| Formula | Space group | System | Functional | Result | measured |
|---|---|---|---|---|---|
| rock-salt ZrN | Fm-3m | - | rVV10 | elastic modulus C44 113.5 GPa | C44 = 138 GPa (rock salt) |
| WS2 (tungsten disulphide) | Fd-3m, no. 227 | - | HSE | calculated bandgap 0.00 eV | WS2 (2H, P63/mmc): band gap = 1.35 eV (single crystal, 300 K, indirect, optical absorption) |
| Ga4AlPAs4 | R3m | -2% biaxial strain in the (0001) plane | GGA-PBEsol | calculated minimum vertical band gap 0.928 eV | - |
| InGa2N3 | Imm2, no. 44 | - | PET-OMAD-S (machine-learned potential) | cell volume per atom 12.6 A^3/atom | - |